{"formula": "slab model of the orthorhombic Pca21 HfO₂ (111) surface (free-standing, 5 cation layers)", "case": "polarization axis c, -1.5% applied biaxial strain, adsorbate-free", "xc": "one-shot HSE06 on r2SCAN+rVV10 orbitals and geometries", "remark": "not checked against measurements; includes the effect of the field from its faces' net charge", "(E_slab − N·E_bulk)/(2A), with E_bulk at the same strain as the slab [J/m2]": 1.291, "ΔE vs. unstrained bulk m-phase (P21/c) [meV per cation]": 446.4}
{"formula": "a free-standing (011) film of 4 cation layers cut from polar orthorhombic (Pca21) Hf0.5Zr0.5O2", "case": "polar axis c, Hf and Zr in alternate planes, bare", "xc": "HSE06 on r2SCAN+rVV10 geometries", "remark": "not checked against measurements; includes the effect of the field from its faces' net charge; it may have no barrier to the lower form; only metastable", "surface excess energy per unit area relative to the parent crystal, averaged over both sides [J/m2]": 1.643, "relative energy with the bulk monoclinic (P21/c) phase set to zero [meV per cation]": 1027.4}
{"formula": "slab model of the orthorhombic Pca21 ZrO₂ (101) surface (free-standing, 8 cation layers)", "case": "polar c axis, 1×2 supercell, 3 F⁻ adsorbed on the positive surface and as many O replaced by F on the negative surface per 74 Å² cell", "xc": "r2SCAN+rVV10", "remark": "not checked against measurements; includes the effect of the field from its faces' net charge", "surface excess energy per unit area, averaged over the top and bottom surfaces and referenced to the crystal and free HF and H₂O at 0 K [J/m2]": 0.984, "E − E_ref (ref.: bulk monoclinic P21/c with isolated HF and H₂O at 0 K) [meV per cation]": 319.4, "formation energy per surface charge pair from the bare film and HF, with H₂O as byproduct (negative values are favorable) [eV]": -3.577}